According to WC, LaYPd2 (Fm-3m) (on the lattice of LaYAg2) has a density of states within about 0.2 eV of the Fermi level of 0.752 states/eV per atom and a mean Fermi velocity of 5.324 10⁵ m/s.
At the AK13 level, Cd2BeS2Te (I-4m2) shows an electron effective mass of 0.29 electron masses.
At the DFT (r2SCAN) level, TiTaCu (P4/nmm) shows a lattice constant a of 3.210 Å, a lattice constant c of 9.010 Å, a density of 10.46 g/cm³, a mean distance to the nearest neighbour of 2.684 Å, a shortest distance from Cu to its first shell of neighbours of 2.597 Å and a longest distance from Cu to its first shell of neighbours of 2.664 Å.
At the hybrid DFT (HSE06) level, Cs₂MoF₅ (P4/mmm) (remark: not the ground state) shows a lattice constant a of 6.756 Å, a lattice constant c of 4.167 Å, a density of 3.988 g/cm³ and a mean distance to the nearest neighbour of 2.329 Å.
At the r²SCAN+D3(BJ)-ATM level, Li₆PO₅I (F4̄3m) shows a static dielectric constant of 7.
At the DFT (PBEsol) level, Lu₂Se₃ (C2/c) (remark: doubtful) shows a static dielectric constant of 19.
At the DFT (PBEsol) level, MoRh₂Zn (P4/mmm) (remark: without LO-TO splitting) shows a highest zone-center phonon of 249 cm⁻¹.
At the DFT (r2SCAN) level, CdIn₂S₂Se₂ (C2) shows a hole mass (harmonic mean over directions) of 0.414 m_e.
At the vdW-DF2 level, HgCN₂ (R3̄m) (remark: doubtful) shows a hole mass (harmonic mean over directions) of 0.845 m_e.
According to DFT (r2SCAN), BeCN₂ (I4̄2d) (at 3 gigapascals) has a volume of 9 Å³ per atom.
According to rev-vdW-DF2, Ge₂SSe₃ (Pmn2₁) has a formation energy of -0.2 eV per atom.
At the DFT (r2SCAN) level, BaTiNb₂O₈ (P3̄m1) shows an electron effective mass of 1.25 electron masses.
At the DFT-LDA level, Li₂H₄O₂BrI (Pmm2) (uniaxial [001] strain of +1%) shows an energy relative to the unstrained cell of 0.160 meV/atom and a uniaxial stress, positive in tension of 0.402 GPa.
According to r²SCAN+rVV10, Fe₇Ga (I4/mmm) (under biaxial strain of -1.5% in the (110) plane) has a computed band gap of 0.0 eV.
According to r²SCAN+SOC, TiZrTa₂Si₂ (I4mm) has a density of states within about 0.2 eV of the Fermi level of 0.468 states/eV per atom.
According to hybrid DFT (HSE06), AgP₂ (P2₁/c) (under biaxial strain of +1% in the (100) plane) has a computed smallest direct gap of 1.404 eV.
According to hybrid DFT (HSE06), Pd₄AuIn (C2/m) (at 9 gigapascals) has a density of states within about 0.2 eV of the Fermi level of 0.282 states/eV per atom.
At the PET-OMat-S (machine-learned potential) level, ScGaAl2N4 (P3m1) (at 3 GPa) shows a volume of 12 Å³ per atom.
According to PET-OMat-S (machine-learned potential), B3 BeS (under biaxial strain of -3% in the (001) plane) (remark: without LO-TO splitting) has a highest zone-center phonon of 586 cm⁻¹.
According to DFT (r2SCAN), CrSbF₆ (R3̄) (with the lattice vectors of MoSbF₆) has a magnetic moment of 0.4 μB per atom.
At the DFT (PBEsol) level, CaNiAsN (P4/nmm) shows a bulk modulus of 112 GPa.
According to hybrid DFT (HSE06), YNi₄Ge (Cmmm) has a lowest optical phonon at the zone centre (negative if imaginary) of 99.13 cm⁻¹.
According to DFT (r2SCAN), Cd₂HgZnTe₄ (Pm) has a density of 6.194 g/cm³, a mean distance to the nearest neighbour of 2.747 Å, a lattice constant a of 7.902 Å, a lattice constant b of 4.555 Å, a lattice constant c of 7.910 Å and a β of the conventional cell of 109.5 °.
According to DFT-LDA, Hf2Zr2CN3 (P4/mmm) (remark: doubtful: it includes the strain energy of another functional's geometry) has a formation energy of -1.9 eV per atom.